Calculated properties

MgO, H$_{\mathrm{i}}$–N$_{\mathrm{O}}$, charge +1, spin 1/2, about Cs symmetry, nucleus: N with 1 H at 1.02 Å and 6 Mg at 2.17 to 2.30 Å, part of the defect and with the most spin by PBEsol on HSE06 geometries → isotropic ¹⁴N hyperfine coupling a 11.0 MHz, axial ¹⁴N hyperfine coupling b (A∥ = a + 2b) 25.1 MHz, quadrupole coupling eQVzz/h of ¹⁴N -4.24 MHz, net spin on the atom (in its Voronoi cell) 0.490 electrons
AlN, Os$_{\mathrm{Al}}$ defect, charge -1, spin 1, about C3v symmetry, nucleus: N with 4 Al at 1.86 to 1.90 Å, 4.79 Å from the atom with the most spin, mean of 6 alike by r2SCAN on HSE06 geometries (remark: in a test radical the isotropic part was over 25% off the all-electron value) → isotropic ¹⁴N hyperfine coupling a 1.62 MHz, axial ¹⁴N hyperfine coupling b (A∥ = a + 2b) 0.22 MHz
GaN, Li$_{\mathrm{Ga}}$–Al$_{\mathrm{Ga}}$, charge 0, spin 1, about C1 symmetry, nucleus: N with 3 Ga at 1.89 to 1.91 Å and 1 Li at 1.92 Å, 3.4 Å from the atom with the most spin by DD-PBE0 on HSE06 geometries → isotropic ¹⁴N hyperfine coupling a 2.71 MHz, axial ¹⁴N hyperfine coupling b (A∥ = a + 2b) 1.75 MHz, quadrupole coupling eQVzz/h of ¹⁴N -1.64 MHz, net spin on the atom (in its Voronoi cell) 0.078 electrons
β-Si$_3$N$_4$ (space group P6$_3$/m), Si$_{\mathrm{N}}$–Mg$_{\mathrm{Si}}$, charge -2, spin 1/2, on the N site with 3 Si at a mean 1.74 Å, about Cs symmetry, nucleus: N with 2 Si at 1.65 to 1.66 Å and 1 Mg at 1.95 Å, 2.8 Å from the atom with the most spin, mean of 2 alike by DD-PBE0 on HSE06 geometries → isotropic ¹⁴N hyperfine coupling a 13.8 MHz, axial ¹⁴N hyperfine coupling b (A∥ = a + 2b) 2.63 MHz, quadrupole coupling eQVzz/h of ¹⁴N 1.49 MHz, net spin on the atom (in its Voronoi cell) 0.052 electrons
Si$_2$N$_2$O (space group Cmc2$_1$), Mn$_{\mathrm{Si}}$ defect, charge +1, spin 1, about C1 symmetry, nucleus: N with 1 Mn at 1.76 Å and 2 Si at 1.76 Å, 1.76 Å from the atom with the most spin, the higher in isotropic coupling's size of 2 such by HSE06 → isotropic ¹⁴N hyperfine coupling a -3.91 MHz, axial ¹⁴N hyperfine coupling b (A∥ = a + 2b) -2.12 MHz, net spin on the atom (in its Voronoi cell) 0.005 electrons, net s spin on the atom (in its PAW sphere) -0.003 electrons, net p spin on the atom (in its PAW sphere) -0.010 electrons
A-type La$_2$O$_3$, N$_{\mathrm{O}}$–N$_{\mathrm{O}}$, charge +2, spin 1, on the O site with 6 La at a mean 2.73 Å and the O site with 4 La at a mean 2.39 Å, about Cs symmetry, nucleus: N with 1 N at 1.26 Å and 3 La at 2.46 to 2.61 Å, part of the defect, 1.26 Å from the atom with the most spin by PBEsol on HSE06 geometries → isotropic ¹⁴N hyperfine coupling a 3.68 MHz, axial ¹⁴N hyperfine coupling b (A∥ = a + 2b) -9.35 MHz, net spin on the atom (in its Voronoi cell) 0.752 electrons
h-BN, N$_{\mathrm{B}}$–Al$_{\mathrm{B}}$, at the measured lattice, charge -1, spin 1/2, about C1 symmetry, nucleus: N with 2 B at 1.41 Å and 1 Al at 1.80 Å, 3.4 Å from the atom with the most spin by DD-PBE0 on HSE06 geometries (remark: this charge is never the stable one; a lower, rearranged state exists) → isotropic ¹⁴N hyperfine coupling a 11.3 MHz, axial ¹⁴N hyperfine coupling b (A∥ = a + 2b) 2.60 MHz, quadrupole coupling eQVzz/h of ¹⁴N -2.57 MHz, net spin on the atom (in its Voronoi cell) 0.049 electrons
HfZrO$_4$ (space group Pc), Sc$_{\mathrm{Hf}}$–N$_{\mathrm{O}}$, polar orthorhombic phase, Hf and Zr in alternate (001) planes, charge +1, spin 1/2, on the O site with 2 Hf and 1 Zr at a mean 2.11 Å, about C1 symmetry, nucleus: N with 1 O at 1.39 Å, 1 Sc at 2.08 Å and 1 Zr at 2.21 Å, part of the defect and with the most spin by r2SCAN on HSE06 geometries (remark: in a test radical the isotropic part was over 25% off the all-electron value) → isotropic ¹⁴N hyperfine coupling a 53.5 MHz, axial ¹⁴N hyperfine coupling b (A∥ = a + 2b) 39.9 MHz
monoclinic ZrO2 (space group P21/c), N on O's site next to Si on Zr's site, charge +2, spin 1/2, on the O site with 3 Zr at a mean 2.09 Å, about C1 symmetry, nucleus: N with 1 O at 1.36 Å, 1 Si at 1.84 Å and 1 Zr at 2.24 Å, part of the defect and with the most spin by PBEsol on HSE06 geometries → isotropic ¹⁴N hyperfine coupling a 24.3 MHz, axial ¹⁴N hyperfine coupling b (A∥ = a + 2b) 36.3 MHz, net spin on the atom (in its Voronoi cell) 0.670 electrons
HfSiO4 (space group I41/amd), B on Si's site next to N on O's site, charge -1, spin 1/2, about Cs symmetry, nucleus: N with 1 B at 1.55 Å and 2 Hf at 2.18 to 2.24 Å, part of the defect and with the most spin by PBEsol on HSE06 geometries → isotropic ¹⁴N hyperfine coupling a 18.2 MHz, axial ¹⁴N hyperfine coupling b (A∥ = a + 2b) 35.6 MHz, quadrupole coupling eQVzz/h of ¹⁴N 5.61 MHz, net spin on the atom (in its Voronoi cell) 0.804 electrons